Within r2SCAN meta-GGA, the (110) surface plane of tetragonal Pb3Sn2S3Se2 in I4mm (d_slab = 5.9 Å) is found to have an IP of 4.54 eV.

Within HISS, the (11-20) surface of RbGaPH in P3m1 (3.9 Å film) is found to have an IP of 4.03 eV.

Within HSE06@PBE, the (101) surface plane of TlSe-type thallium monosulfide (d_slab = 7.7 Å) is found to have an IP of 5.52 eV.

Within BLYP, the (010) surface plane of orthorhombic Pb2SnS3 in Pmmn (d_slab = 12.4 Å) is found to have an IP of 4.13 eV.

Within r²SCAN+D3(BJ)-ATM, the (001) surface plane of monoclinic gallium vanadate in C2/m (d_slab = 18.6 Å) is found to have an IP of 7.25 eV.

The (11-20) surface plane of rhombohedral YGaSe2 in R-3m (d_slab = 6.0 Å) was studied in GGA-PBEsol, where its IP equals 3.86 eV.

An ultrathin sheet of trigonal Li2ThBr6 in P-31m (2-layer slab) was studied in HSE06+D3(BJ), where its IP equals 8.28 eV.

Within rSCAN, the (100) surface plane of tetragonal hafnium germanate in P-42_1m (d_slab = 11.6 Å) is found to have an IP of 7.86 eV.

The (110) surface of Fr2ScInCl6 in Fm-3m (7.7 Å film) was studied in HSE06 hybrid DFT, where its IP equals 6.84 eV.

Within DFT-LDA, the (010) surface plane of orthorhombic Ag2ClBr in Fmm2 (d_slab = 11.8 Å) is found to have an IP of 6.19 eV.

Within MVS, the (100) surface plane of tetragonal CsNaTe in P4/nmm (d_slab = 7.9 Å) is found to have an IP of 4.08 eV.

Within r²SCAN+SOC, the (11-20) surface of CsTlTe in P3m1 (7.5 Å film) is found to have an IP of 3.39 eV.